First-principles data

## S2SeSn5Te2 [R-3m], 8 GPa
DFT (r2SCAN) results
volume: 24.8 Å³ per atom

## C8H20Cu2I2N4S4 [P-1], 1 GPa
DD-RSH-CAM results
remark: doubtful: the cell may not be fully relaxed
calculated smallest direct gap: 4.711 eV

## MgGeP2 [I-42d]
LAK results
median energy of the optical transitions: 5.048 eV

## O6PbSn2Sr [P4/nbm]
hybrid DFT (HSE06) results
calculated band gap: 3.00 eV

## CuTiV2 [P4mm]
DFT (LDA) results
density of states within about 0.2 eV of the Fermi level: 1.160 states/eV per atom
mean Fermi velocity: 2.468 10⁵ m/s

## In7Ti [Fm-3m]
SevenNet-l3i5 (machine-learned potential) results
longitudinal speed of sound in a polycrystal: 2.738 km/s
transverse speed of sound in a polycrystal: 0.858 km/s
elastic Debye temperature: 100.5 K

## CdMg7S5Se3 [P3m1]
hybrid DFT (HSE06) results
calculated band gap: 3.35 eV

## Ge2SeSn2Te3 [Cm]
DFT (PBEsol) results
volume: 27.6 Å³ per atom

## W5Al2C3 [R-3m]
DFT (r2SCAN) results
volume: 12.8 Å³ per atom

## AsF5Fr2O [I4mm], -1.6% strain applied along the [110] axis
DFT (r2SCAN) results
remark: doubtful
hole mass (harmonic mean over directions): 2.759 m_e

## CuGaSiTe4 [I-4]
DD-RSH-CAM results
calculated smallest direct gap: 2.155 eV

## TaV3Ir2Co4 [Pmc21]
DFT (PBEsol) results
volume: 12.3 Å³ per atom

## Ga5N2PSb2 [R3m]
PET-OMat-S (machine-learned potential) results
volume: 20.0 Å³ per atom

## lithium antimony hexafluoride (LiSbF6) [Fm-3m]
HSEsol results
calculated band gap: 7.38 eV

## AgGa3La2Pd3Pt [Cm], biaxially strained by -3% in the (001) plane, cell otherwise fixed
DFT (r2SCAN) results
remark: doubtful: it relaxed to a cell whose proportions differ from the given one's by over 8%
density of states within about 0.4 eV of the Fermi level: 0.542 states/eV per atom
energy relative to the unstrained cell: 26.52 meV/atom
mean in-plane stress, positive in tension: -7.358 GPa

## MgNSc3 [Cmmm]
DFT (r2SCAN) results
volume: 18.7 Å³ per atom

## C16H2Br2F10N4 [P-1]
GW (G0W0@HSE06) results
calculated smallest direct gap: 4.916 eV

## CdPt2Al [P4/mmm]
DFT (PBEsol) results
density of states within about 0.2 eV of the Fermi level: 0.285 states/eV per atom
mean Fermi velocity: 8.362 10⁵ m/s
shear modulus (Hill average): 54.03 GPa
Young's modulus (Hill average): 147.2 GPa
elastic constant C11: 257.5 GPa
elastic constant C12: 118.5 GPa

## MgRh2Si2Zn3 [P3m1]
PET-OMat-S (machine-learned potential) results
volume: 15.3 Å³ per atom

## Br4InOW [C2/m]
rev-vdW-DF2 results
shortest distance from W to its first shell of neighbours: 1.904 Å
longest distance from W to its first shell of neighbours: 1.904 Å

## ZrTiCo2 [Fm-3m], -2.4% biaxial strain in the (111) plane
DFT (r2SCAN) results
magnetic moment: 0.48 μB per atom

## Ba2Ni2Pd2Sb3 [I-4m2], on the lattice of Ba2Pt2Pd2Sb3
hybrid DFT (HSE06) results
calculated band gap: 0.00 eV

## CsMnVCl6 [P312]
DFT (r2SCAN) results
magnetic moment: 0.78 μB per atom

## I2La2Pb [R-3m], ε_biax = -1% in the (001) plane
GW (G0W0@r²SCAN) results
onset of strong absorption (10 per μm): 0.860 eV
reflectance at 589 nm: 24.46 %
refractive index at 589 nm: 2.492
extinction coefficient at 589 nm: 1.001
refractive index at 193 nm: 1.624
extinction coefficient at 193 nm: 1.807